Computed values

| Formula | Space group | System | Functional | Remark | Valence band maximum below the vacuum level [eV] |
|---|---|---|---|---|---|
| (110)-oriented Ra2CaWO6 surface | Fm-3m | 12.0 Å film | PBEsol | doubtful: the cell isn't fully relaxed | 5.16 |